Calculated properties

1. Ca2Rh4Sn3Sb (space group P-4m2), neutral Sn vacancy (4-fold site), 30-atom cell: PBEsol density of states N(E) averaged over approximately EF ± 0.4 eV 0.529 states/eV per atom
2. AuSn3Te4 (space group R3m), neutral tellurium antisite on the gold site, 32-atom supercell: r2SCAN density of states N(E) averaged over approximately EF ± 0.4 eV 0.275 states/eV per atom
3. HfCr3 (space group C2/m): r2SCAN density of states N(E) averaged over approximately EF ± 0.4 eV 0.727 states/eV per atom
4. Ni3PtAg5 (space group Imm2): HSE06 density of states N(E) averaged over approximately EF ± 0.4 eV 0.242 states/eV per atom, degree of spin polarisation around EF -11.06 %, highest spin moment of any atom 0.980 μ_B